DFT results

According to DFT (PBEsol), Sc6As2PS3 (space group C2/m) has an atomic volume of 18.2 Å^3/atom.